Simulation summary

Q: What does binary-encounter-Bethe (BEB) theory on Hartree-Fock orbitals with an ωB97M-V threshold give for gaseous CrI (name: chromium monoiodide) (remark: not checked against measurements; its ionization threshold is unsure; Hartree-Fock's electronic state may differ from DFT's)?
A: The maximum total electron-impact ionization cross section is 9.64 Å² and the electron energy at the ionization cross section maximum is 52 eV.

Task: estimate the binary-encounter-Bethe (BEB) theory on Hartree-Fock orbitals with an ωB97M-V threshold result for gaseous CoF(CO) (name: carbonylfluorocobalt) (remark: not checked against measurements; Hartree-Fock's electronic state may differ from DFT's).
Answer: maximum total electron-impact ionization cross section 6.22 Å² and electron energy at the ionization cross section maximum 112 eV

Q: What does binary-encounter-Bethe (BEB) theory on Hartree-Fock orbitals with an ωB97M-V threshold give for gaseous GaOBr (name: bromooxogallium) (remark: not checked against measurements)?
A: The maximum total electron-impact ionization cross section is 8.16 Å² and the electron energy at the ionization cross section maximum is 76 eV.

Q: What does binary-encounter-Bethe (BEB) theory on Hartree-Fock orbitals with an ωB97M-V threshold give for gaseous SiH(OMe)3 (name: trimethoxysilane) (remark: not checked against measurements)?
A: The maximum total electron-impact ionization cross section is 15.5 Å² and the electron energy at the ionization cross section maximum is 84 eV.

Task: estimate the binary-encounter-Bethe (BEB) theory on Hartree-Fock orbitals with an ωB97M-V threshold result for gaseous InMe2(iPr) (name: isopropyldimethylindium) (remark: not checked against measurements).
Answer: maximum total electron-impact ionization cross section 18.6 Å² and electron energy at the ionization cross section maximum 74 eV

Task: estimate the binary-encounter-Bethe (BEB) theory on Hartree-Fock orbitals with an ωB97M-V threshold result for gaseous ZrCl4(OMe2) (name: tetrachloro(dimethyl ether)zirconium) (remark: not checked against measurements; Hartree-Fock's electronic state may differ from DFT's).
Answer: maximum total electron-impact ionization cross section 22.4 Å² and electron energy at the ionization cross section maximum 76 eV

Q: What does binary-encounter-Bethe (BEB) theory on Hartree-Fock orbitals with an ωB97M-V threshold give for gaseous WBr3 (name: tungsten tribromide) (remark: not checked against measurements; Hartree-Fock's electronic state may differ from DFT's)?
A: The maximum total electron-impact ionization cross section is 16.2 Å² and the electron energy at the ionization cross section maximum is 64 eV.

Q: What does binary-encounter-Bethe (BEB) theory on Hartree-Fock orbitals with an ωB97M-V threshold give for gaseous SiMe(OEt)3 (name: triethoxy(methyl)silane) (remark: not checked against measurements)?
A: The maximum total electron-impact ionization cross section is 25.2 Å² and the electron energy at the ionization cross section maximum is 82 eV.

Q: What does binary-encounter-Bethe (BEB) theory on Hartree-Fock orbitals with an ωB97M-V threshold give for gaseous HfF(NH3) (name: amminefluorohafnium) (remark: not checked against measurements; its ionization threshold is unsure; Hartree-Fock's electronic state may differ from DFT's)?
A: The maximum total electron-impact ionization cross section is 10.1 Å² and the electron energy at the ionization cross section maximum is 61 eV.

Q: What does binary-encounter-Bethe (BEB) theory on Hartree-Fock orbitals with an ωB97M-V threshold give for gaseous MoOF3 (name: trifluorooxomolybdenum) (remark: not checked against measurements; Hartree-Fock's electronic state may differ from DFT's)?
A: The maximum total electron-impact ionization cross section is 7.41 Å² and the electron energy at the ionization cross section maximum is 118 eV.

Q: What does binary-encounter-Bethe (BEB) theory on Hartree-Fock orbitals with an ωB97M-V threshold give for gaseous RhBr3 (name: rhodium tribromide) (remark: not checked against measurements; Hartree-Fock's electronic state may differ from DFT's; a ground state's spin is unsure)?
A: The maximum total electron-impact ionization cross section is 16.9 Å² and the electron energy at the ionization cross section maximum is 64 eV.

Q: What does binary-encounter-Bethe (BEB) theory on Hartree-Fock orbitals with an ωB97M-V threshold give for gaseous GaCl3(NMe3) (name: trichloro(trimethylamine)gallium) (remark: not checked against measurements)?
A: The maximum total electron-impact ionization cross section is 21.2 Å² and the electron energy at the ionization cross section maximum is 76 eV.

Task: estimate the binary-encounter-Bethe (BEB) theory on Hartree-Fock orbitals with an ωB97M-V threshold result for gaseous TiCp(NH2)3 (name: triamido(cyclopentadienyl)titanium) (remark: not checked against measurements; Hartree-Fock's electronic state may differ from DFT's).
Answer: maximum total electron-impact ionization cross section 22.0 Å² and electron energy at the ionization cross section maximum 76 eV

Task: estimate the binary-encounter-Bethe (BEB) theory on Hartree-Fock orbitals with an ωB97M-V threshold result for gaseous tfac (name: the neutral radical of the trifluoroacetylacetonato ligand).
Answer: maximum total electron-impact ionization cross section 13.5 Å²

Task: estimate the binary-encounter-Bethe (BEB) theory on Hartree-Fock orbitals with an ωB97M-V threshold result for gaseous CF2 (name: difluorocarbene).
Answer: maximum total electron-impact ionization cross section 3.48 Å²

Task: estimate the binary-encounter-Bethe (BEB) theory on Hartree-Fock orbitals with an ωB97M-V threshold result for gaseous XeF4 (name: xenon tetrafluoride) (remark: not checked against measurements).
Answer: maximum total electron-impact ionization cross section 7.30 Å² and electron energy at the ionization cross section maximum 115 eV